Simulation summary

gaseous AsBr⁺, doublet, cation of: arsenic monobromide
functional: ωB97X-D3(BJ)
ZPE: 0.025 eV
harmonic wavenumber (ωe): 409 cm⁻¹

gaseous B(SH)⁺, doublet, cation of: (sulfanyl)boron
functional: ωB97X-D3(BJ)
ZPE: 0.263 eV

gaseous GaMe(OEt)⁻, singlet, anion of: ethoxo(methyl)gallium
functional: ωB97X-D3(BJ)
ZPE: 2.808 eV

gaseous TaO(OMe)3, name: trimethoxooxotantalum
functional: ωB97X-D3(BJ)
ZPE: 3.509 eV